First-principles data

| Crystal | System | Method | Remark | Solute segregation energy, referenced to a substitutional site in bulk IrAl (negative values favour segregation) [eV] |
|---|---|---|---|---|
| substitutional Co on Al sites at the IrAl(110)/O-terminated α-quartz SiO<sub>2</sub>(0001) coincidence interface | on the most loosely packed Al site, 1.27 nm²/solute, 10:6 matched surface cells, rotated 0°, SiO<sub>2</sub> strained by 1.4%/-0.6% | r²SCAN | not checked against measurements; an idealized interface, with no sites tried inside the SiO2; the partner has distorted; the host has moments that may be an artifact | 0.50 |